Simulation summary

DFT (PBEsol) gives TaAl3 (Pm-3m) a λ_ep of 0.677 and an electronic mean free path at T = 300 K of 4.967 nm. DFT (r2SCAN) gives TaIr2 (Cmcm) a λ_ep of 0.588 and an electronic mean free path at T = 300 K of 4.203 nm. DFT (r2SCAN) predicts that ScHfMo4 (F-43m) has a λ_ep of 0.389 and an electronic mean free path at T = 300 K of 6.226 nm. DFT (r2SCAN) gives Mo2Al3 (C2/m) a λ_ep of 0.751 and an electronic mean free path at T = 300 K of 2.822 nm. DFT (PBEsol) predicts that Mo2CSi (Imm2) (remark: doubtful: the cells may differ in a second way, such as a distortion that only some of them made, so their differences needn't come from the stated change) has a λ_ep of 0.723 and an electronic mean free path at T = 300 K of 2.879 nm. DFT (r2SCAN) gives LaAg3In2 (Cmmm) a λ_ep of 0.476 and an electronic mean free path at T = 300 K of 7.504 nm. DFT (r2SCAN) predicts that ScZrCo4 (F-43m) has a λ_ep of 0.320 and an electronic mean free path at T = 300 K of 3.230 nm. DFT (r2SCAN) gives L12 PtCu3 a λ_ep of 0.128 and an electronic mean free path at T = 300 K of 30.21 nm. DFT (PBEsol) predicts that Mo2N (Pnnm) has a λ_ep of 0.767 and an electronic mean free path at T = 300 K of 3.098 nm. DFT (PBEsol) gives Zr4AuIn3 (P4/mmm) (remark: doubtful) a λ_ep of 0.404. DFT (r2SCAN) predicts that ScHf3N4 (Cmmm) has a λ_ep of 0.648 and an electronic mean free path at T = 300 K of 6.135 nm. DFT (PBEsol) gives Y2AgGe (Amm2) (on the lattice of Y2AgSi) a λ_ep of 0.239 and an electronic mean free path at T = 300 K of 5.364 nm. DFT (PBEsol) predicts that VNbP2 (Pmc21) (remark: doubtful) has a λ_ep of 0.297 and an electronic mean free path at T = 300 K of 5.017 nm. DFT (r2SCAN) predicts that CaLaIrZn (Amm2) has a λ_ep of 0.376 and an electronic mean free path at T = 300 K of 5.506 nm. DFT (r2SCAN) predicts that MgYPdAg (F-43m) has a λ_ep of 0.796 and an electronic mean free path at T = 300 K of 4.422 nm. DFT (r2SCAN) predicts that C54 TiSi2 (Fddd) (+2.4% uniaxial strain along [001], other dimensions held) has a λ_ep of 0.311 and an electronic mean free path at T = 300 K of 10.81 nm. DFT (r2SCAN) predicts that Nb3Pd (Cmmm) has a λ_ep of 0.614 and an electronic mean free path at T = 300 K of 4.767 nm. DFT (PBEsol) gives Ta3Mo5 (Im-3m) (on the lattice of V3Mo5) a λ_ep of 0.243 and an electronic mean free path at T = 300 K of 22.25 nm. DFT (r2SCAN) predicts that NbAl (Cmmm) has a λ_ep of 0.297 and an electronic mean free path at T = 300 K of 12.64 nm. DFT (PBEsol) predicts that PtNiSi (P3m1) (+2.4% uniaxial strain along [1-100]) has a λ_ep of 0.268 and an electronic mean free path at T = 300 K of 10.37 nm. DFT (PBEsol) predicts that MnP-type NiSi (Pnma) (+0.75% uniaxial strain along [010]) has a λ_ep of 0.196 and an electronic mean free path at T = 300 K of 16.24 nm. DFT (r2SCAN) gives TiW2Sn (Ama2) (remark: doubtful) a λ_ep of 0.246 and an electronic mean free path at T = 300 K of 6.952 nm. DFT (r2SCAN) gives ordered TiGe0.5Si0.5 (Pmma) a λ_ep of 0.162 and an electronic mean free path at T = 300 K of 12.71 nm. DFT (r2SCAN) predicts that La2IrNi2 (Immm) has a λ_ep of 1.387 and an electronic mean free path at T = 300 K of 2.027 nm.